Calculations on the reaction SnCl4 → SnCl3* + Cl* (opening one of the surface's Si-Si bonds) on Si(100)-2×1:Cl, with a single Cl on every dimer atom (in-plane cell area 1.18 nm²) with optB88-vdW//r2SCAN+rVV10 (remark: not checked against measurements) yield a reaction energy (from the separated reactants to the adsorbed products) of 1.03 eV.